We ran optB86b-vdW on monolayer GaS on a polar monolayer of α-In2Se3-type Ga2Te3 (2×2 on √3×√3 cells, rotated by 30°, the polar layer strained to fit, the polar layer's dipole away from GaS, which lies on its sixfold side) (remark: not checked against measurements) and found that its CBM of GaS relative to the CBM of the polar layer is 1.161 eV and its vacuum-aligned CBM of GaS (vacuum reference below the polar layer) is -3.219 eV.
We ran rev-vdW-DF2 on polar α-In2Se3-type monolayer Al2Te3 covered with a monolayer of PtS2 (2×2 on √3×√3 cells, rotated by 30°, the polar layer strained to fit, the polar layer's dipole away from PtS2, which lies on its sixfold side) (remark: not checked against measurements) and found that its CBM of PtS2 relative to the CBM of the polar layer is 0.303 eV and its vacuum-aligned CBM of PtS2 (vacuum reference below the polar layer) is -3.315 eV.